According to PBEsol ΔSCF on r²SCAN+rVV10 geometries, a surface Pd atom (bonded to 9 Pd, and to 2 C of the adsorbate; 0.4 Å above the adsorbate-free surface's top heavy atom) beside reacted Mo(CO)6 (split into C5MoO5 (on Pd) and CO (on Pd)) on pristine Pd(111) (coverage 0.95 per nm²) (remark: its lab check passed, but had no case like this; other products may be lower) has a BE(Pd 3d5/2) relative to the Fermi edge with single-line experimental calibration of 335.57 eV and a ΔE_B(Pd 3d5/2) relative to the substrate line of 0.49 eV.